Within PBEsol+DMFT, BaCoO2 (#67) (-1.5% biaxial strain in the (010) plane) is found to have a maximum long-time d-shell magnetic moment in the paramagnetic phase of 2.858 μ_B and a largest instantaneous d-electron local moment of 2.887 μ_B.
Within DFT (PBEsol), LaPdSb (#194) is found to have a volume of 24.6 Å³ per atom.
Mn12Sn5 (#155) (on the lattice of Mn12Ge5) was studied in PBEsol+DMFT, where its maximum long-time d-shell magnetic moment in the paramagnetic phase equals 1.468 μ_B, its largest instantaneous d-electron local moment equals 2.359 μ_B and its quasiparticle mass enhancement factor m*/mb equals 3.079.
Cd2Zn4S5Te (#143) was studied in GW (G0W0 from r²SCAN), where its computed lowest direct band-gap energy E_dir equals 2.806 eV.